First-principles data

GGA-PBEsol gives AlHf (P4/mmm) a bulk modulus of 118 GPa. GGA-PBEsol predicts that AlCuTe2 (P3m1) ((0001) biaxial strain, ε = +0.5%) has a lowest optical phonon at the zone centre (negative if imaginary) of 32.22 cm⁻¹. GGA-PBE gives orthorhombic BaBr2 (Pnma) an electron effective mass of 0.67 m_e. PET-OMat-S (machine-learned potential) predicts that ordered Hf0.5Ti0.5FeH (Amm2) ((001) biaxial strain, ε = +1.6%) has a volume of 10.5 Å³/atom. SevenNet-0+D3(BJ) (machine-learned potential) predicts that TaLuLa2O7 (Cmmm) has a bulk modulus of 139 GPa. PET-OMat-S (machine-learned potential) predicts that TiSiC2 (P63mc) has a bulk modulus of 173 GPa. GGA-PBEsol gives BiAs3Se2Te4 (Imm2) a formation energy of 0.04 eV/atom. GGA-PBE gives Ru8RhNi7As8 (Fm-3m) a lattice constant a of 11.34 Å.